First-principles data

According to r²SCAN, Cd3ZnGe4O12 [R3] has an electronic dielectric permittivity εel (r2SCAN meta-GGA) of 4.16. At the r2SCAN+rVV10 with independent particles and HSE06's gap level, KAuTe2 [P4/mbm] (gap: HSE06, wavelength: 589, thickness: 500) shows an IPA optical dielectric constant of 9.89. At the r²SCAN level, Ca2NH [Fd-3m] shows a calculated direct band gap of 1.96 eV. At the r2SCAN+rVV10 level, Na2Tl2SiTe4 [C2/c] shows a cell volume per atom of 32.5 Å³/atom. According to HSE06, 2H-LiNbS2 [P63/mmc] has a calculated direct band gap of 1.98 eV. Experiment gives ZrSi (phase not stated) a density of 5.5 g/cm³. At the r²SCAN level, β-ZrSi [Cmcm] shows a D_calc of 5.62 g/cm³, a cohesive energy (E_coh) of 6.16 eV/atom and an electronic DOS g(EF) of 0.244 per eV per atom. According to r²SCAN, pyrochlore NaSbO3 has a strongest IR peak position of 694 cm⁻¹, an IR intensity of the strongest mode of 1428 km/mol per formula unit, a total IR intensity per unit volume of 47.30 km/mol per Å³, a fraction of the total IR intensity in the strongest line of 45 % and a frequency of the highest optical mode at q = 0 neglecting LO–TO splitting of 823 cm⁻¹. Experiment gives BaTiO3 (tetragonal, P4mm) a smallest direct gap of 3.05 eV (single crystal, 298 K, from k^2 extrapolation, optical absorption edge). According to r²SCAN, BaTiO3 [P4bm] has a calculated direct band gap of 2.48 eV. At the r²SCAN level, Hg3AsS4Cl [P63mc] shows a pressure derivative of the average refractive index (dn/dP) of 71.86 10⁻³ per GPa, a maximum stress-optic coefficient of 30.93 per TPa, a max. AOFM for longitudinal acoustic waves of 480.16 10⁻¹⁵ s³/kg and a max. Brillouin FOM (n⁷p²/ρv) of 2277.8 10⁻⁹ m² s/kg. According to r²SCAN, LiTaNbS4 [P2/m] (wavelength: 633, thickness: 10) has a reflectance at 633 nm of 52 %, a plasmonic quality factor −ε1/ε2 at 633 nm of 0.65, a CIELAB L* of 71, a CIELAB red–green component of 1, a color coordinate b* of 33 and a C* of 33. According to a thermal average over PBEsol's bands (fitted to HSE06's), wurtzite ZnO (carriers: electrons) has an n-type conductivity effective mass from HSE06 bands of 0.260 m_0. At the r²SCAN level, SrCuSi [P63/mmc] shows a ratio of the two largest principal plasma energies (smaller/larger) of 1. According to r²SCAN, La2NSeF [I-4m2] (remark: without LO-TO splitting) has a maximum zone-center phonon frequency (no LO-TO splitting) of 452 cm⁻¹. At the optB86b-vdW level, BiCl3 [P63/m] shows a decomposition energy ΔEd (compound minus competing phases) of 15 meV atom⁻¹. At the r2SCAN, for the best-conducting or the mean polarisation level, ZrSiSe [P4/nmm] (remark: above a zero of ε1 at 1.48 eV that is too damped to count) shows a lowest plasmon energy (best-conducting or mean polarization) of 19.61 eV. At the GGA-PBEsol level, Zr3InC [Pm-3m] shows a cell volume per atom of 18.5 Å³/atom.